{"formula": "Ta2Mo2S5Te3", "sg": "P3m1, No. 156", "xc": "r2SCAN+rVV10", "remark": "doubtful: the run may have ended in a false, metastable or unconverged electronic or spin state", "magnetic moment [Bohr magnetons per atom]": 0.06}
{"formula": "Ga2S3", "sg": "R-3c, No. 167", "xc": "r2SCAN meta-GGA", "ρ_calc [g/cm^3]": 4.305, "mean distance to the closest neighbouring atom [angstrom]": 2.389, "a-axis lattice constant [angstrom]": 6.147, "unit cell dimension c [angstrom]": 16.67, "mean distance between the gallium site and the 6 closest atoms [angstrom]": 2.466, "measured": "Ga2S3 (Cc): density = 3.65 g/cm³ (298 K)"}
{"formula": "NbF5", "sg": "P4/n, No. 85", "case": "pressure: 6 GPa", "xc": "HSE06+D3", "remark": "doubtful", "orientationally averaged effective hole mass (harmonic average) [mₑ]": 5.143}
{"formula": "BiLi9Sb2", "sg": "Immm, No. 71", "xc": "HSE06 hybrid DFT", "calculated E_gap [eV]": 1.04}
{"formula": "Ru2LaAsP", "sg": "I4mm, No. 107", "xc": "PET-OMat-S (machine-learned potential)", "remark": "without LO-TO splitting", "maximum zone-center phonon frequency (no LO-TO splitting) [cm^-1]": 342}
{"formula": "Pb3Zn4SiAs8", "sg": "C2, No. 5", "xc": "r2SCAN meta-GGA", "cell volume per atom [Å3/atom]": 25.3}
{"formula": "HfSr3GeO7", "sg": "I4mm, No. 107", "xc": "MACE-MPA-0+D3(BJ) (machine-learned potential)", "enthalpy of formation [eV/atom]": -3.05}
{"formula": "Ru2Hf2SiGe3", "sg": "Amm2, No. 38", "xc": "DFT (PBEsol)", "average DOS within approximately ±0.2 eV of the Fermi level [states/eV per atom]": 0.311}
{"formula": "Zr2SnSrO6", "sg": "R3, No. 146", "xc": "DD-r2SCANH", "calculated minimum direct energy gap [eV]": 4.866}
{"formula": "C5FeO5", "sg": "C2/c, No. 15", "case": "pressure: 3 GPa", "xc": "LDA+U", "remark": "doubtful", "orientationally averaged effective hole mass (harmonic average) [mₑ]": 4.614}
{"formula": "LiMgRbTe2", "sg": "I-4m2, No. 119", "xc": "DFT (PBEsol)", "ρ_calc [g/cm^3]": 3.965, "mean distance to the closest neighbouring atom [angstrom]": 3.014, "a-axis lattice constant [angstrom]": 4.548, "unit cell dimension c [angstrom]": 15.06, "mean distance between the lithium site and the 8 closest atoms [angstrom]": 3.009}
{"formula": "BiCuO2", "sg": "P2_1/m, No. 11", "case": "under biaxial strain of -2.25% in the (001) plane, other dimensions fixed", "xc": "WC", "calculated E_gap [eV]": 0.65}